crystal & symmetry & system & method & remark & result \\
\hline
otherwise H-terminated Si(001)-(2×1) & - & reaction CH3* + H* → CH4(g) (recombinative desorption) at facing atoms of two dimer rows (Si-CH3 and Si-H), periodic cell with a 2.36 nm² cross section & r2SCAN+rVV10 & this method missed its lab check on barriers & activation energy 2.90 eV; reverse activation energy relative to the adsorbed products 0.90 eV \\
alpha-Al2O3 & R-3c & Y on Al's site next to Y on Al's site, charge +2, spin 1, about C1 symmetry, nucleus: Al with 6 O at 1.83 to 1.98 Å, 1.87 Å from the atom with the most spin & DD-PBE0 on HSE06 geometries & - & ²⁷Al C$_{Q}$ -2.23 MHz; Voronoi spin population of the atom -0.008 electrons \\
amorphous-phase Y$_{2}$Si$_{2}$O$_{7}$ & - & one N2 molecule, at one cell's bottleneck, in a ring of 2 Y, 3 Si and 5 O atoms, centred 1.71 Å from the nearest atom of the undisturbed glass, closest contact N to O 2.18 Å & rev-vdW-DF2 on r2SCAN+rVV10 geometries & not checked against measurements; a learned potential made the glass & permeation barrier (highest point on the lowest-barrier path through the glass, relative to the free gas) 2.63 eV; diffusion activation energy E$_{D}$ (maximum along the most favourable pathway through the glass, measured from the most stable site) 2.25 eV \\
rutile SnO$_{2}$ & P4$_{2}$/mnm & defect pair of indium at the tin position and antimony at the tin position, charge +1, spin 1/2, about Cs symmetry, nucleus: Sn with 6 O at 2.07 to 2.08 Å, 3.7 Å from the atom with the most spin & r2SCAN on HSE06 geometries & the isotropic part lacks core polarization & isotropic ¹¹⁹Sn hyperfine coupling constant A$_{iso}$ 24.6 MHz; ¹¹⁹Sn dipolar hyperfine coupling T (A∥ = a$_{iso}$ + 2T) -0.39 MHz \\
rock-salt PbSe & Fm$\bar{3}$m & tungsten at an interstitial site & r2SCAN+rVV10 with HSE06 band edges & a lower state may be missing; such peaks were too low in GaN; this method missed its lab check on levels & peak photon energy emitted if hole capture by the +3 charge state is radiative 0.28 eV \\
Pd(100) surface carrying 6.6 adsorbed chlorine atoms per nm², with no termination before adsorption & - & reaction HCl(g) → Cl(surface) + 1/2 H2(g), lateral cell area of 1.21 nm² & rev-vdW-DF2//r2SCAN+rVV10 & r2SCAN+rVV10 missed its lab check; its electronic state is in doubt; r2SCAN+rVV10's magnetism here may be an artefact & mean energy change of the reaction on going from zero to this coverage -0.89 eV \\
Si(OH)$_{3}$-OGe(OH)$_{3}$ + H$_{2}$F$_{3}$⁻ reaction (aqueous, Si-O cleavage, SiGe oxide cluster model) & - & 1 M etchant, 3 more waters treated explicitly, associative channel & ωB97M-V/SMD//B3LYP-D4 & this method missed its lab check & electronic energy of the product complex relative to the isolated reactants -91.7 kJ/mol \\
single Y adatom on monolayer MoTe$_{2}$ & - & - & rev-vdW-DF2 & the same calculation in r2SCAN+rVV10 missed its lab check on metal adatoms; a closer site of lower spin may have been missed & adsorption energy relative to the free atom (negative = bound) -1.891 eV \\
Mo & Im$\bar{3}$m & scandium at a substitutional site & PBEsol on r2SCAN geometries & not checked against measurements & Sc defect formation energy (reference: elemental bulk Sc) -0.17 eV \\
ordinary Si-O bond near the interface of SiO$_{2}$ with Si(001) & - & 0.7 Å into the amorphous SiO2 from interface 1, total charge 0, reaction: Si-O + NH3 → Si-NH2 + H-O & r2SCAN+rVV10 + transition-state theory with a kT/h prefactor & one path at one site in one model; the bonds that change differ from those named; more than one step, with one saddle converged; not checked against measurements & order of magnitude, log10(k/s⁻¹), of the forward rate with zero-point vibrational energy correction at 125 °C -16.0; order of magnitude, log10(k/s⁻¹), of the forward rate with zero-point vibrational energy correction at 400 °C -3.9; decadic logarithm of the ZPVE-corrected rate constant of the reverse reaction in s⁻¹ at 125 °C 4.5; decadic logarithm of the ZPVE-corrected rate constant of the reverse reaction in s⁻¹ at 400 °C 8.1 \\
β-Si$_{3}$N$_{4}$(0001) with Cl and NH coverages of 6.0 and 6.0 nm⁻² & - & recoil ejection of SiCl from the surface, centre-of-mass kick of 33.22 eV on SiCl along the outward normal, anchored by 3 Si-N bonds, Si 1.80 Å under the highest atom, 1.50 nm² cell, 0 K, one trajectory, fragment defined as the kicked atoms plus attached ligands, excluding any that came off & r2SCAN molecular dynamics & - & elevation gain of the departing fragment at 5.39 fs 0.53 Å; elevation gain of the departing fragment at 10.87 fs 1.04 Å; elevation gain of the departing fragment at 16.49 fs 1.53 Å; elevation gain of the departing fragment at 23.2 fs 2.06 Å; elevation gain of the departing fragment at 29.08 fs 2.51 Å; elevation gain of the departing fragment at 36.12 fs 3.02 Å \\
bare InAs(110) & - & recoil ejection of In from the surface, kick along the outward normal to the In atom, which has 3 In-As bonds to the surface and lies 0.72 Å below the highest atom, 1.57 nm² cell at 0 K, one trajectory after a recoil of 6.49 eV & r2SCAN molecular dynamics & - & max. In restoring force 2.11 eV/Å; outward normal displacement of In at peak force 1.15 Å; polar emission angle as the In comes clear of the surface 6 °; lateral KE of the ejected In as it comes clear 0.02 eV; slab kinetic energy as the In atom clears the surface 0.39 eV; maximum atomic displacement in the slab as the In atom clears the surface 0.80 Å \\
amorphous Al$_{2}$O$_{3}$ on an amorphous InGaZn$_{4}$O$_{7}$ substrate & - & O atom (bonded to 1 H at 0.97 Å, 2 Al at 1.90 to 1.92 Å and 1 Zn at 2.22 Å; bonded to the added H; 0.4 Å into the amorphous Al2O3 from the interface) at N on O's site with added H (charge +5; spin moment 1 μB; 1.1 Å into the amorphous InGaZn4O7 from the interface) in a stack & r2SCAN ΔSCF on HSE06 geometries & atoms' shifts narrowly missed their lab check; one small model of the interface; the mean of any spin-split line; includes a wider rearrangement of the stack; atoms move off their sites & O 1s BE shift (reference: mean peak position inside the amorphous Al$_{2}$O$_{3}$, defect absent) 2.57 eV \\
amorphous Ga2O3 & - & O atom (bonded to 3 Ga; 3.91 Å from the defect) at an O vacancy (charge +2; the missing O was bonded to 3 Ga; nearest metals Ga at 1.9 Å, Ga at 2.2 Å, Ga at 2.9 Å, Ga at 3.0 Å and Ga at 3.2 Å) & LAK on r2SCAN geometries & such values missed their lab check; a learned potential made the glass; includes a lasting rearrangement of the glass & ¹⁷O quadrupolar coupling constant C_Q 5.48 MHz \\
reaction Ru(EtCp)2* → Ru(EtCp)* + (EtCp)* on Al/Ru-terminated RuAl(110) & - & - & optB88-vdW//rev-vdW-DF2 & the same calculation in rev-vdW-DF2 missed its lab check; the saddle is mainly another motion than the bond's breaking & transition-state energy relative to the adsorbed reactant 1.93 eV; transition-state energy referenced to the vapor-phase reactant 0.58 eV \\
BAs & F$\bar{4}$3m & nitrogen on the arsenic sublattice at the B-core 30° Shockley partial dislocation, Burgers vector 1/6⟨112⟩, line along ⟨110⟩, glide plane (111), core structure: glide set, with its core atoms paired along the line, one defect per 13.5 Å of line & r²SCAN & - & distance between nitrogen and its closest atom in the bulk, charge 0 1.72 Å; net charge on the nitrogen atom from Löwdin population analysis, for the bulk defect with total charge 0 -0.29 e; ΔV$_{rel}$ (bulk, q = 0) -18.4 Å³ \\
lone Mn ad-atom on Pt(111) & - & - & RPBE & the same calculation in r2SCAN+rVV10 missed its lab check on metal adatoms & adsorption energy relative to the free atom (negative = bound) -3.530 eV \\
clean In$_{2}$O$_{3}$(111) surface of the bixbyite phase & - & ligand transfer O* + SOBr2 → O-SOBr* + Br*, which hands Br to a top In atom (originally bonded to 5 O), lateral cell area of 1.78 nm² & r2SCAN+rVV10 & not checked against measurements & adsorption energy before reaction (negative if bound) -1.15 eV; product energy with respect to the separated reactants -1.70 eV \\
C-type Y$_{2}$O$_{3}$ & - & tin at the yttrium position, charge -2, spin 1/2, on the Y site with 6 O at a mean 2.28 Å, about C3 symmetry, nucleus: O with 3 Y at 2.16 to 2.26 Å, 2.84 Å from the atom with the most spin, mean of 3 alike & r2SCAN on HSE06 geometries & this charge is never the stable one & nuclear quadrupole coupling constant of ¹⁷O -1.60 MHz; Voronoi spin population of the atom 0.042 electrons \\
SiO$_{2}$/GaN stack with interfaces on the polar GaN faces & - & O atom (bonded to 1 Si at 1.65 Å and 2 Ga at 1.98 to 2.00 Å; 3.0 Å from the defect's centre; 0.6 Å into the amorphous SiO2 from the interface at the Ga face (0001) of GaN) at an N vacancy with added O (charge +1; 1.3 Å into the GaN from the interface at the Ga face (0001) of GaN) in a stack & HSE06 ΔSCF & atoms' shifts narrowly missed their lab check; one small model of the interface & O 1s binding energy shift with respect to the same atom without the defect 0.79 eV \\
wurtzite AlN & P63mc & Zr on Al's site next to interstitial N, charge -1, spin 1/2, about C1 symmetry, nucleus: N with 4 Al at 1.82 to 1.96 Å, 4.5 Å from the atom with the most spin & r2SCAN on HSE06 geometries & this charge is never the stable one & ¹⁴N quadrupole coupling constant e²qQ/h -0.79 MHz; Voronoi spin population of the atom 0.064 electrons \\
gaseous Ru(acac)(CO) & - & name: (acetylacetonato)(carbonyl)ruthenium & G0W0@ωB97X-D3(BJ)//ωB97X-D3(BJ) & not checked against measurements & E$_{B}$ of occupied level 1 (numbered from the HOMO, degenerate levels grouped) 7.6 eV; E$_{B}$ of occupied level 2 (numbered from the HOMO, degenerate levels grouped) 8.0 eV; E$_{B}$ of occupied level 3 (numbered from the HOMO, degenerate levels grouped) 8.1 eV; E$_{B}$ of occupied level 4 (numbered from the HOMO, degenerate levels grouped) 8.3 eV; E$_{B}$ of occupied level 5 (numbered from the HOMO, degenerate levels grouped) 8.6 eV; E$_{B}$ of occupied level 6 (numbered from the HOMO, degenerate levels grouped) 9.2 eV \\
excess Mg atom in non-crystalline CaMgSi$_{2}$O$_{6}$ & - & ε$_{F}$ = E$_{g}$/2, referenced to the VBM & r2SCAN+rVV10 on r2SCAN geometries & not checked against measurements; a learned potential made the glass & charge state with the lowest formation energy 2 e \\
ZnTe (F-43m) with Na on 1.56% of the Zn sites (2.8×10²⁰ cm⁻³) & - & periodic array of neutral dopants, at the undoped r2SCAN+rVV10 lattice, no spin-orbit coupling & TASK on r2SCAN geometries & not checked against measurements & doped-to-undoped band velocity ratio at the Fermi surface, corrected for supercell band folding 0.89; unfolded spectral weight at the Fermi level 87 %; Na character of the band at the Fermi surface 0.1 %; contribution of the replaced host atom to the band at the Fermi surface before doping 0.3 % \\
amorphous In-Zn oxide (In:Zn = 1:1) & - & O atom (bonded to 2 In and 2 Zn; 3.14 Å from the defect) at an O vacancy holding two H (charge 0; as two H on metals; the missing O was bonded to 3 In; nearest metals In at 1.9 Å, In at 2.3 Å, In at 2.4 Å, Zn at 3.2 Å and Zn at 3.3 Å) & LAK on r2SCAN geometries & such values missed their lab check; a learned potential made the glass; includes a lasting rearrangement of the glass & ¹⁷O quadrupolar coupling constant C_Q 1.43 MHz \\
osmium silicide OsSi & Pm$\bar{3}$m & free-standing (100) nanofilm (thickness 3.09 nm), 21 atomic layers, Si-terminated on both sides, T = 300 K, transport along [010] & r²SCAN & not checked against measurements; magnetic here, unlike the bulk, perhaps spuriously; functionals differ widely on its moments; another spin state competes & ballistic conductance per unit width at E − E$_{F}$ = -0.2 eV 18.3 G₀/nm; ballistic conductance per unit width at E − E$_{F}$ = -0.1 eV 18.3 G₀/nm; ballistic conductance per unit width at E − E$_{F}$ = +0.1 eV 16.6 G₀/nm; ballistic conductance per unit width at E − E$_{F}$ = +0.2 eV 16.5 G₀/nm \\
4H-SiC & - & defect pair of magnesium at the silicon position and hydrogen at an interstitial site, at the k site of Si, total magnetic moment 1 μ_B for q = 0 and 0 μ_B for q = -1 & HISS & such barriers missed their lab check, and real ones can be far lower & E$_{b}$ (Marcus), hole capture, q = -1 0.11 eV \\
uncovered (100) face of copper & - & C atom (bonded to H and 2 O) of intact adsorbed HCOOH, areal coverage of 0.99 per square nanometer & r2SCAN on r2SCAN+rVV10 geometries & - & C Bader charge (ground state) 1.62 e; Bader atomic charge q(C) in the core-hole final state, hole charge counted 0.38 e; extra electrons in the adsorbate's Bader volumes with the core hole relative to the ground state (overestimate of charge transfer) 0.98 \\
gallium nitride GaN & - & silver at the gallium position, charge -1, spin 1/2, about C3v symmetry, nucleus: Ga with 4 N at 1.92 to 1.96 Å, 1.92 Å from the atom with the most spin, mean of 3 alike & HSE & the isotropic part lacks core polarization & isotropic hyperfine parameter a(⁶⁹Ga) -55.5 MHz; axial hyperfine coupling constant b of ⁶⁹Ga (with A∥ = a + 2b) 0.77 MHz \\
a free-standing (010) film of 6 cation layers cut from polar orthorhombic (Pca21) HfO2 & - & polar axis c, 2×1 cell, bare, doped with 1 La for Hf and 1 interstitial H per 53 Å² cell, dopants in the outermost cation layer at the face with the higher vacuum level before doping & r2SCAN+rVV10 & this method missed its lab check & La segregation energy with respect to the middle of the slab (negative values favour segregation) -2.139 eV per La \\
titanium silicide TiSi & Pnma & vacancy-mediated migration of lanthanum, replacing silicon, paired with a silicon vacancy, axes b < c < a, rich limits from the pure elements or spontaneous vacancy formation, competing compounds not considered & r²SCAN & this method missed its lab check; diffusion in real samples may be far faster & Ti-rich activation energy for diffusion via equilibrium vacancies 1.97 eV; Si-rich activation energy for diffusion via equilibrium vacancies 3.58 eV \\
gas-phase ion-pair formation e⁻ + nacnac → CH3NC(CH3)CHCCH3⁻ + NMe⁺ (rearranged) + e⁻ & - & parent molecule: the neutral radical of the N,N'-dimethyl-2,4-pentanediiminato ligand & CCSD(T)//ωB97X-D3(BJ) & not checked against measurements & E$_{th}$ (thermochemical, 0 K) 10.44 eV \\